r²SCAN+rVV10 run on Tl3ScNp2Te6 (C2/m) finished: average electron effective mass = 1.20 mₑ
DFT (r2SCAN) run on cubic CoIrCuGe (F-43m, #216) finished: intensity reflection coefficient at 450 nm = 49 %, intensity reflection coefficient at 550 nm = 55 %, intensity reflection coefficient at 633 nm = 53 %, intensity reflection coefficient at 650 nm = 55 %
DFT (r2SCAN) run on tetragonal MnNi12Sb3 (P4/mmm, #123) finished: average Bader volume per Mn atom = 10.3 Å³, average Bader volume per Ni atom = 11.4 Å³, average Bader volume per Sb atom = 16.1 Å³
DFT (r2SCAN) run on Ag4Zn3Al (P4/mmm) finished: reflectance dip wavelength = 480 nm, minimum reflectance of the dip = 66 %
DFT (r2SCAN) run on hexagonal CoZn15 (P-6m2, #187) finished: magnetic moment = 0.06 Bohr magnetons per atom
r²SCAN+rVV10 run on rhombohedral RbNaAl2Br8 (R-3, #148) finished: energy offset between the first and second valence bands = 0.00 eV
DFT (r2SCAN) run on cubic La3Ni6Zn2 (Im-3m, #229) finished: nearest-neighbour Ni–Zn distance = 2.53 Å, nearest-neighbour La–Ni distance = 2.79 Å
r²SCAN+rVV10 run on C13H18BrNO (P21) finished: number of electrons in occupied 2p states per C atom = 2.9, barycentre of the filled part of the C 2p band referenced to the valence band edge E_v = -4.68 eV, number of electrons in occupied 1s states per H atom = 0.7, barycentre of the filled part of the H 1s band referenced to the valence band edge E_v = -5.17 eV, number of electrons in occupied 2p states per O atom = 4.8, barycentre of the filled part of the O 2p band referenced to the valence band edge E_v = -3.19 eV